First-principles data

monoclinic CdZn2Se3 (Cc)
functional: r2SCAN+rVV10
V/N: 24 A^3/atom

monoclinic zirconium nitride fluoride (P21/c)
functional: the study of doping limits (r2SCAN, against HSE06's band edges)
p-type Fermi-level pinning energy above the valence-band maximum: 1.29 eV

monoclinic Ho4OsTe (P21/m)
functional: r2SCAN+rVV10
bulk modulus B_0: 60 GPa

monoclinic Pb16Zn4Ti3SnNb8O48 (Cm), (010) face
functional: r2SCAN
remark: perhaps lowered by a distortion
specific surface energy: 1.2 J/m2